Computed values

When MgHgZnS3 (P3m1) is calculated with DFT-LDA, the cell volume per atom is 22 A^3/atom.

When ScAgZnAl (F-43m, cubic) (+2% (001) biaxial strain) is calculated with DFT (PBEsol), the cell volume per atom is 17 A^3/atom.

We ran HSE06+D3(BJ) on niobium disulfide (R-3m, rhombohedral) and found that its cell volume per atom is 18 A^3/atom.

When In4GaAs4Sb (I-4m2) (+1.5% biaxial strain in the (001) plane) is calculated with PET-OMAD-S (machine-learned potential), the cell volume per atom is 29 A^3/atom.

We ran r2SCAN+D3(BJ) on HfTi₂Zn₃ (P-3m1, trigonal) and found that its cell volume per atom is 16 A^3/atom.

We ran HISS on KYSSe (R3m, rhombohedral) and found that its cell volume per atom is 27 A^3/atom.

When BaAuSiGe2 (I4mm) is calculated with r2SCAN+SOC, the cell volume per atom is 22 A^3/atom.

When La₂PdCuGe₂ (P-6m2, hexagonal) (under 6 GPa pressure) is calculated with DFT-LDA, the cell volume per atom is 20 A^3/atom.